Simulation summary

crystal  space group  theory  remark  formation energy per atom [eV per atom]  measured
monoclinic Lu₆P₂SbAs₃  Cm  BEEF-vdW  doubtful: it includes the strain energy of another functional's geometry  -1.3  -
orthorhombic VMo₃Se₈  Pmm2  rVV10  -  -0.6  -
monoclinic SnCu₂SeS₂  Cc  r2SCAN  -  -0.4  -
YAsS  Pnma  WC  doubtful: it includes the strain energy of another functional's geometry  -1.7  -
cubic TiPt  P2₁3  PET-OMAD-S (machine-learned potential)  -  -0.8  -
Ba2IrNiCd4  Amm2  SevenNet-l3i5 (machine-learned potential)  -  -0.2  -
hexagonal SnPt₂  P6₃/mmc  RPA@r²SCAN  -  -0.4  -
IrNi3  C2/m  SevenNet-0 (machine-learned potential)  -  0.0  -
trigonal ZnCd₃SeTe₃  P3m1  PBEsol  -  -0.4  -
tetragonal AuZnNi₈Sc₂  P4̄m2  PET-OMat-S (machine-learned potential)  -  -0.4  -
rhombohedral In₃Al₄AsBi₆  R3m  GAM  -  0.4  -
orthorhombic Co₂FeMnAs₂  Pmc2₁  PBEsol  -  -0.3  -
rhombohedral TaZrHfSe₆  R3  optB88-vdW  -  -1.2  -
TiRu4Ge3  I4/mmm  RPA@r²SCAN  -  -0.5  -
trigonal ordered Sn₁.₇₅Si₀.₂₅C  P3m1  SCAN+rVV10  -  0.7  -
TaCoIr  P63/mmc  BEEF-vdW  -  -0.4  -
BaBiCuS3  Cmcm  MACE-MPA-0 (machine-learned potential)  -  -0.9  -
tetragonal SnCoMg  P4/nmm  RPA@r²SCAN  doubtful: it includes the strain energy of another functional's geometry  -0.1  -
tetragonal InAg₆V  P4/mmm  PBEsol  not the ground state  0.1  -
trigonal Al₂NbZr₃N₂  P3m1  r2SCAN  -  -1.1  -
trigonal W₄HfSi₃C₈  P3m1  r2SCAN  -  0.2  -
titania-II  -  RPA@r²SCAN  -  -3.2  TiO2 (phase not stated): formation enthalpy = -938.7 kJ/mol, or -3.243 eV/atom (298 K)
As3Cl14Br  I4/m  MACE-MPA-0+D3(BJ) (machine-learned potential)  -  -0.7  -
triclinic Ag₂BaSiS₃Se  P1  r2SCAN  -  -1.0  -
monoclinic Ta₂PtTe₅Se  Cm  optB88-vdW  -  -0.4  -
monoclinic HgPb₂S₂I₂  C2/m  SCAN+rVV10  -  -0.6  -
cubic GaRuCaBaO₆  F4̄3m  SevenNet-l3i5 (machine-learned potential)  not the ground state  -1.9  -
TaPd7  I4/mmm  HSE06  doubtful: it includes the strain energy of another functional's geometry  -0.4  -
trigonal Al₃Co₂  P3̄m1  PET-OMat-S (machine-learned potential)  -  -0.4  -
monoclinic Cu₈Ag  C2/m  PBEsol  -  0.0  -
RbTlCu2H4  F-43m  r2SCAN  -  0.0  -
hexagonal CuV₆TeSe  P6̄  HSE06  -  0.0  -